Simulation summary

With LMBJ, we obtain for BeCd₂ZnSe₄ [R3m, #160] an electron effective mass of 0.20 m_e. Calculations on HfZrAsP [P6̄m2, #187] with HSE06 yield a calculated band gap of 0.0 eV. Calculations on InAlSb₂ [R3m, #160] with RS-DDH yield a calculated band gap of 0.9 eV. With PBE0-1/3, we obtain for GaAl₃Sb₃As [Pmm2, #25] (-1.5% biaxial strain in the (100) plane) a lowest optical phonon at the zone centre (negative if imaginary) of 66.11 cm⁻¹.